Simulation summary

At the PET-OMAD-S+D3(BJ) (machine-learned potential) level, Bi4Sb2Te9 (C2/m) shows a bulk modulus of 43 GPa.
According to DFT (PBE), Si5Ge2C (No. 111) has a calculated band gap of 0.0 eV.